Calculated properties

| formula | symmetry | case | expt. | method | remark | result |
|---|---|---|---|---|---|---|
| PtPd₅ | P-62m | - | - | EAM (force field) | - | elastic tensor component C44 40.28 GPa; polycrystalline Poisson's ratio ν (Hill average) 0.366; polycrystalline longitudinal elastic wave velocity v_l 4.423 km s⁻¹; aggregate shear-wave velocity V_S 2.031 km s⁻¹; θ_D from elastic constants 277.9 K |
| OsGe | P213 | - | - | DFT (r2SCAN) | - | average volume per atom 15 Å³/atom |
| SiSb4S7 | P-3m1 | - | - | r²SCAN+rVV10 | - | enthalpy of formation -0.2 eV per atom |
| VCuCd₂ | P4/mmm | in the VCuGa₂ lattice | - | DFT (r2SCAN) | doubtful | polycrystalline Poisson's ratio ν (Hill average) 0.369; polycrystalline longitudinal elastic wave velocity v_l 6.105 km s⁻¹; aggregate shear-wave velocity V_S 2.779 km s⁻¹; θ_D from elastic constants 393.0 K |
| Ti2Ni | I4/mcm | - | Ti2Ni (cubic, Fd-3m): formation enthalpy = -80.8 kJ/mol (298 K) | hybrid DFT (HSE06) | - | enthalpy of formation -0.2 eV per atom |
| Ag2PdO2 | Immm | -1% biaxial strain in the (010) plane | - | DFT (PBEsol) | without LO-TO splitting | highest phonon wavenumber at q = 0 (without LO–TO splitting) 483 cm⁻¹ |
| Pt4Cu3Al | I4/mmm | +2% biaxial strain in the (001) plane | - | r²SCAN+rVV10 | - | D(E) averaged from about 0.2 eV below to about 0.2 eV above E_F 0.344 states/eV per atom |
| BaMgCu₂P₂ | P-3m1 | -1.5% equibiaxial strain in (10-10) | - | hybrid DFT (HSE06) | - | D(E) averaged from about 0.2 eV below to about 0.2 eV above E_F 0.025 states/eV per atom |
| Hf6NO | R-3 | at 6 GPa | - | DFT (r2SCAN) | - | D(E) averaged from about 0.2 eV below to about 0.2 eV above E_F 0.411 states/eV per atom |
| α-WB | - | - | formation enthalpy = -63 kJ/mol, or -0.326 eV/atom (α, tetragonal Bg α-MoB-type, 298 K) | r²SCAN+rVV10 | - | enthalpy of formation -0.4 eV per atom |
| ZrPd₅Ga | P4/mmm | under uniaxial strain of -2% in the [001] direction | - | DFT (r2SCAN) | - | D(E) averaged from about 0.2 eV below to about 0.2 eV above E_F 0.162 states/eV per atom; tension-positive uniaxial stress -2.631 GPa |
| Mo₂WCo₃AlGe₂ | Pm | - | - | PET-OMat-S (machine-learned potential) | - | lowest zone-center optical phonon frequency (negative if imaginary) 68.79 cm⁻¹ |
| Cr₂NiB₂ | Immm | - | - | DFT (r2SCAN) | - | average volume per atom 9 Å³/atom |
| WNi₄Ag₃ | I4/mmm | in the WPt₄Ag₃ lattice | - | PET-OMat-S (machine-learned potential) | - | elastic tensor component C11 84.16 GPa; elastic tensor component C12 35.00 GPa; elastic tensor component C13 15.99 GPa; elastic tensor component C33 0.37 GPa; elastic tensor component C44 26.22 GPa |
| W₆Os₇ | R-3m | - | - | PET-OMat-S (machine-learned potential) | - | lowest zone-center optical phonon frequency (negative if imaginary) -46.76 cm⁻¹ |
| SrAg2SnS4 | I222 | -0.8% uniaxial strain along [010] | - | MS0 | - | calculated smallest direct gap 1.153 eV |